Calculated properties

reaction W(N(CH3)2)2* → W(CH3NCH2)(N(CH3)2)* + H* on W(110) | rev-vdW-DF2 (remark: this method puts whole depositions too far uphill) | energy change of the surface reaction, each species adsorbed on its own: -0.71 eV
reaction RuO(MeCp)* → Ru(MeCp)* + O* on Ru(0001) | r2SCAN+rVV10//rev-vdW-DF2 (remark: this method puts whole depositions too far uphill) | energy change of the surface reaction, each species adsorbed on its own: -0.69 eV
Si(CH3)3(OH)* → Si(CH3)2(OH)* + CH3* on Mo(110) | optB88-vdW//rev-vdW-DF2 (remark: not checked against measurements) | energy change of the surface reaction, each species adsorbed on its own: -0.76 eV
reaction Al(N(CH3)2)3* → Al(N(CH3)2)2* + N(CH3)2* on Al-terminated Al3Ti(110) | RPBE//rev-vdW-DF2 (remark: this method puts whole depositions too far uphill) | energy change of the surface reaction, each species adsorbed on its own: -0.58 eV
CH2NH2* -> CH2NH* + H* on RhSi(011) with the MnP structure, Si-terminated, in the b < a < c setting | optB88-vdW//rev-vdW-DF2 (remark: not checked against measurements) | energy change of the surface reaction, each species adsorbed on its own: 0.14 eV
α-cristobalite SiO2 cut along the (101) plane and hydroxylated to 4.9 Q³ Si–OH groups per nm², etch step (*NH)(*O)2SiF + HF(g) + NH3(g) → (*NH)(*O)SiF2 + *OH + NH3(g) (HF breaking the Si-O back bond, with NH3 as the proton's relay; NH in place of one of the site's O neighbours), 1.63 nm² supercell | HSE06-D3(BJ)//r2SCAN+rVV10 (remark: not checked against measurements) | E_rxn (non-interacting products minus non-interacting reactants): 0.27 eV | energy of reaction for the most favourable site examined, with reactants and products at infinite separation: -0.28 eV | reaction energy before product desorption (relative to isolated reactants): -0.28 eV
Ir(CO)3* → Ir(CO)2* + CO* on Ir(211) | rev-vdW-DF2 (remark: this method puts whole depositions too far uphill) | energy change of the surface reaction, each species adsorbed on its own: -0.67 eV
bare C54 TiSi2(001) surface, reaction C3H9Si* + H2 → C3H10Si + H* at a full inhibitor layer of (dimethylamino)trimethylsilane (bound by SiMe3(NMe2) → SiC3H9* + C2H6N*; 1.3 per nm²), 1.57 nm² surface unit cell | RPBE//r2SCAN+rVV10 (remark: r2SCAN+rVV10 missed its lab check on layers' densities and losses; the slab has a lower form) | reaction energy to the fully separated products, referenced to the separated reactants: -0.42 eV
elementary step *SiH2I → *SiH2 + *I on tetragonal-phase MoSi2(110) with mixed Mo/Si termination | optB88-vdW//rev-vdW-DF2 (remark: not checked against measurements) | energy change of the surface reaction, each species adsorbed on its own: -0.35 eV
bare TiN(100) slab, reaction CoCp(CO)2 → Co(CO)2* + C5H5* (CoCp(CO)2 = dicarbonyl(cyclopentadienyl)cobalt), 1.16 nm² surface unit cell | RPBE//r2SCAN+rVV10 (remark: not checked against measurements) | reaction energy to the adsorbed products, relative to the separated reactants: 1.16 eV
the reaction cyclo[CH(O)CH2CH2CHCHCH2CH2CH]* → cyclo[CCH2CH2CH(O)CHCH2CH2CH]* + H* on Rh(211) | RPBE//rev-vdW-DF2 (remark: not checked against measurements) | energy change of the surface reaction, each species adsorbed on its own: -0.21 eV
Si(111):F with one F per top Si, etch step (*Si)2SiF2 + F2(g) → (*Si)SiF3 + *SiF (F2 breaking the Si-Si back bond; once the site has reacted with 1 F2), surface unit cell of 1.15 nm² | rev-vdW-DF2//r2SCAN+rVV10 (remark: not checked against measurements; a ligand bridges two atoms, which the equation doesn't show; an adsorbed atom starts beneath the surface; other bonds change too) | ΔE from the separated reactants to the product: -6.02 eV
the reaction SiH2N(CH3)2* → N(CH3)2* + SiH2* on Si-terminated TaSi2(10-12) | rev-vdW-DF2 (remark: not checked against measurements) | energy change of the surface reaction, each species adsorbed on its own: -0.14 eV
reaction (Cp)* → CHCHCHCHCH* on Si-terminated NbSi2(10-12) | RPBE//rev-vdW-DF2 (remark: not checked against measurements) | energy change of the surface reaction, each species adsorbed on its own: 0.07 eV
amorphous Al2O3 with 7.2 OH per nm², reaction HfCp(OMe)3 → Hf(C5H5)(OMe)2* + OMe* (HfCp(OMe)3 = (cyclopentadienyl)trimethoxohafnium), 1.11 nm² cell | HSE06-D3(BJ)//r2SCAN+rVV10 (remark: not checked against measurements; one patch of a glass that a learned potential made; the slab has a lower form) | reaction energy to the adsorbed products, relative to the separated reactants: -1.64 eV
hydrogenated amorphous silicon carbon nitride (SiCN:H) with 39 at.% H (model composition Si36N22C28H54), reaction Si-H + H2S → Si-SH + H2 of one molecule with one Si-H bond, at one Si–H bond of length 1.5 Å chosen for a low saddle-point energy, with nearest neighbours 2 H, 1 N and 1 C for the attacked atom and 1 Si for the leaving atom | r2SCAN on r2SCAN+rVV10 geometries (remark: the same calculation in r2SCAN+rVV10 missed its lab check on reaction energies; the glass is a bond-switching model) | ΔE_rxn (vs. free molecule + empty glass, by-product removed to the gas phase, negative = favourable): -0.37 eV
amorphous HfO2 with 6.7 OH/nm², reaction O-H* + HfCp(NMe2)3 → O-Hf(C5H5)(NMe2)2* + HNMe2 (HfCp(NMe2)3 = (cyclopentadienyl)tris(dimethylamido)hafnium) at a full inhibitor layer of methanethiol (bound by MeSH + OH* → CH3S* + H2O; 3.3 per nm²), less one molecule per cell,, 1.19 nm² surface unit cell | r2SCAN+rVV10 (remark: not checked against measurements; a spectator ligand has slipped on or left its metal; one patch of a glass that a learned potential made) | reaction energy to the adsorbed products, relative to the separated reactants: -1.39 eV
SiH2I2(a) → SiH2I(a) + I(a) on the Cu(111) facet | RPBE//rev-vdW-DF2 (remark: not checked against measurements; an adsorbate has partly split) | energy change of the surface reaction, each species adsorbed on its own: -0.11 eV